First-principles data

At the rev-vdW-DF2 level, the band of the symmetric N-H stretch of weakly hydrogen-bonded NH2 bonded to Ga (one mode per cell) at the reacting site after the step N-H* + HfCl4 → N-HfCl3* + HCl on GaN(101̄0) passivated with one NH₂ group on every outermost Ga and one H atom on every outermost N (1.0 nm² supercell) (remark: the product may have lower forms) shows a harmonic vibrational wavenumber ν̃ of 3345 cm^-1.
According to r2SCAN+rVV10, the band of the symmetric N-C stretch of CH3 bonded to N (the higher in wavenumber of 2 such; 2 modes per cell) at the reacting site after the step Al-O-H* + Hf(NMe2)4 → Al-O-Hf(NMe2)3* + HNMe2 (earlier: AlMe3 monomer binds at O-H and loses Me as CH4, then H2O replaces the grafted group's Me with OH, releasing CH4 (twice)) on alpha-cristobalite SiO₂ (101) surface carrying 4.9 × 10¹⁴ single silanols/cm² (1.6 nm² supercell) (remark: such values missed their lab check in r2SCAN+rVV10; the product may have lower forms) has an intensity-weighted mean harmonic frequency of 970 cm^-1 and a harmonic frequency with H replaced by D of 838 cm^-1.
According to RPBE at r2SCAN's lattice, a H–N defect pair (Hᵢ–N(O)) in cassiterite (SnO₂) (charge 0, Cs symmetry, local vibrational mode: the highest of 4, mainly a stretch of N-H) has an ω_harm of 3291 cm^-1.
According to rev-vdW-DF2, the band of the bend of CH bonded to two C and Si (mixed with the bend of CH bonded to two C; C-C stretch of CH bonded to two C; the highest in wavenumber of 3 such; one mode per cell) at the reacting site after the step Si-H* + CoCp2 → Si-C5H5* + CoH(C5H5) on Si(100)-(2×1), with one H on each dimer atom (1.2 nm² cell) (remark: the product may have lower forms) has a harmonic vibrational wavenumber ν̃ of 1198 cm^-1.
At the GGA-PBEsol level, the band of the bend of OH bonded to two Hf (the 3rd highest in wavenumber of 3 such; one mode per cell) at the reacting site after the step O-H* + Si2Cl6 → O-Si(SiCl3)Cl2* + HCl (SiCl3 = trichlorosilyl) on hydroxylated m-HfO₂(1̄11) surface (OH coverage: 2.3 nm⁻² terminal, 2.3 nm⁻² bridging) (1.3 nm² supercell) (remark: such values missed their lab check in r2SCAN+rVV10; the product may have lower forms; less sure, as it couples to atoms that were held) shows a harmonic vibrational wavenumber ν̃ of 940 cm^-1.
At the RPBE at r2SCAN's lattice level, a Si–N defect pair (Si(Y)–N(O)) in cubic Y₂O₃ [Ia3̄] (charge +2, C1 symmetry, local vibrational mode: the 3rd highest of 5, mainly a stretch of O-Si) (remark: its lab check passed, but had no case like this) shows an ω_harm of 770 cm^-1.
According to r2SCAN+rVV10, the band of the symmetric C-H stretch of CH3 bonded to N (2 modes per cell) at the reacting site after the step SiMe3(NMe2) → SiMe3* + NMe2* on bare Cu(111) (0.9 nm² cell) (remark: such values missed their lab check in r2SCAN+rVV10; the product may have lower forms) has an intensity-weighted mean harmonic frequency of 2893 cm^-1, a Morse-corrected vibrational frequency of 2741 cm^-1 and a harmonic frequency with H replaced by D of 2081 cm^-1.
According to PBEsol at r2SCAN's lattice, a N–H defect pair (Nᵢ–Hᵢ) in wurtzite AlN [P6₃mc] (charge +1, C1 symmetry, local vibrational mode: the highest of 4, mainly a stretch of N-H) has an ω_harm of 2989 cm^-1.
At the HSE06-D3(BJ) level, the band of the scissor of NH2 bonded to Si (3 modes per cell) at the reacting site before the step N-H* + RuCp2 → N-Ru(C5H5)* + CpH on β-Si₃N₄(0001) covered with NH₂ (6.0 nm⁻²) and NH (6.0 nm⁻²) (1.5 nm² supercell) (remark: such values missed their lab check in r2SCAN+rVV10) shows an intensity-weighted mean harmonic frequency of 1537 cm^-1.
According to RPBE at r2SCAN's lattice, a Be atom occupying a Ga lattice site in zinc-blende GaSb (charge -1, Td symmetry, local vibrational mode: the only one, 3-fold degenerate) has a harmonic frequency calculated in the 64-atom host supercell with one k-point of 440 cm^-1.
At the GGA-PBEsol level, the band of the bend of CH bonded to two C and Rh (the 5th highest in wavenumber of 6 such; 2 modes per cell) at the reacting site before the step C5H5* + H* → CpH (earlier: CpH dissociates at a bond to H) on clean Rh(111) (1.0 nm² supercell) (remark: such values missed their lab check in r2SCAN+rVV10) shows an intensity-weighted mean harmonic frequency of 869 cm^-1.
At the rev-vdW-DF2 level, the band of the antisymmetric C-H stretch of CH3 bonded to Si (6 modes per cell) at the reacting site after the step Ge-H* + SiMe3(NMe2) → Ge-SiMe3* + HNMe2 on Ge(111), with one H on each top Ge atom (1.2 nm² cell) (remark: the product may have lower forms) shows an intensity-weighted mean harmonic frequency of 3004 cm^-1.